Simulation summary

w-aluminum nitride, C-on-N substitution next to a Ti-on-Al substitution, charge +1, spin 1/2, about C3v symmetry, nucleus: Al with 4 N at 1.89 to 1.90 Å, 4.32 Å from the atom with the most spin, mean of 6 alike; r2SCAN on HSE06 geometries (remark: the isotropic part lacks core polarization); ²⁷Al Fermi contact coupling A_iso -0.23 MHz; ²⁷Al anisotropic hyperfine constant b (A∥ = a + 2b) 0.57 MHz
alpha-Al2O3 [R-3c], Zr on Al's site next to interstitial H, charge +1, spin 1/2, about C1 symmetry, nucleus: Al with 6 O at 1.83 to 2.04 Å, 3.36 Å from the atom with the most spin; PBEsol on HSE06 geometries (remark: this charge is never the stable one; the isotropic part lacks core polarization); ²⁷Al Fermi contact coupling A_iso 11.4 MHz; ²⁷Al anisotropic hyperfine constant b (A∥ = a + 2b) 1.49 MHz